Compound & Space group & System & Theory & Result \\
\hline
Bi₂AsS₂ & C2/m & oxygen at the sulfur position (O_S), 4i site at (0.33, 0, 0.42), under the growth conditions most favorable for the defect & r2SCAN+rVV10 with HSE06 band edges & formation energy (EF = Eg/2) 0.62 eV \\
CuAl₀.₁₂₅Ga₀.₈₇₅Se₂ & I-42d & substitutionally disordered alloy & r2SCAN meta-GGA & enthalpy of mixing 0.3 meV atom⁻¹; regular solution parameter Ω 0.011 eV per shared site; ρ_calc 5.45 g/cm^3; (V − V_Vegard)/V_Vegard 0.0 % \\
Mg2ZnTe3 & Cc & (33-1) surface, ending in Mg2ZnTe3 over Mg2ZnTe3 & r2SCAN+rVV10 & average surface energy of the two slab faces 0.45 J m⁻²; average tensile surface stress (τ11 + τ22)/2 0.2 N/m \\
strontium lanthanum gallate & I4mm & gallium-site vacancy (V_Ga) & HSE06 hybrid DFT & (-3/-1) charge transition level above the VBM 1.59 eV; (-3/-1) charge transition level below the CBM 3.19 eV \\